First-principles data

[r²SCAN] Ni₃CaBaGe₂ (Pmma, No. 51): mass density = 5.91 g/cc, formation energy ΔE_cp relative to the most competing phases = 44 meV/atom, cohesive energy E_c = 4.13 eV per atom, DOS at E_F = 0.53 per eV per atom
[r²SCAN] Sc2RuSi2 (C2/m): mass density = 4.79 g/cc, formation energy ΔE_cp relative to the most competing phases = 2 meV/atom, cohesive energy E_c = 5.67 eV per atom, DOS at E_F = 0.55 per eV per atom
[r²SCAN] Al₂Na₂Si₃O₁₀ (C2, No. 5): mass density = 2.23 g/cc, formation energy ΔE_cp relative to the most competing phases = 55 meV/atom, cohesive energy E_c = 5.98 eV per atom
[r²SCAN+rVV10] Mg₃SeS₂ (Cc, No. 9): mass density = 2.53 g/cc, formation energy ΔE_cp relative to the most competing phases = 50 meV/atom, cohesive energy E_c = 3.96 eV per atom
[r²SCAN] body-centered cubic Mo: mass density = 10.18 g/cc, formation energy ΔE_cp relative to the most competing phases = -2 meV/atom, cohesive energy E_c = 5.62 eV per atom, DOS at E_F = 0.55 per eV per atom [experimental value: density = 10.2 g/cm³ (bcc, 298 K), cohesive energy = 157.5 kcal/mol (298 K)]
[r²SCAN] V64BC15 (I-4m2), no spin: mass density = 6.06 g/cc, cohesive energy E_c = 5.48 eV per atom, DOS at E_F = 0.545 per eV per atom
[r²SCAN+rVV10] ZnLi₂GeO₄ (Pc, No. 7): mass density = 4.20 g/cc, formation energy ΔE_cp relative to the most competing phases = -21 meV/atom, cohesive energy E_c = 4.62 eV per atom
[r²SCAN+U] NiSeO4 (Cmcm): mass density = 4.77 g/cc, formation energy ΔE_cp relative to the most competing phases = -79 meV/atom [experimental value: density = 4.808 g/cm³ (NiSO4 type, 298 K, X-ray density, X-ray powder diffraction)]